Calculated properties

compound; space group; case; functional; remark; isotropic ²⁰⁹Bi hyperfine coupling a [MHz]; b for ²⁰⁹Bi (A∥ = a + 2b) [MHz]
hafnon (hafnium silicate); -; Bi-for-Hf substitution, charge 0, spin 1/2, about D2d symmetry, nucleus: Bi with 8 O at 2.21 to 2.35 Å, part of the defect and with the most spin; r2SCAN on HSE06 geometries; the isotropic part lacks core polarization; 34528; 6.54
beta-Ga2O3; C2/m; Bi on Ga's site, charge +1, spin 1/2, on the Ga site with 6 O at a mean 2.00 Å, about Cs symmetry, nucleus: Bi with 6 O at 2.14 to 2.25 Å, part of the defect and with the most spin; DD-PBE0 on HSE06 geometries; the isotropic part lacks core polarization; 30268; -10.0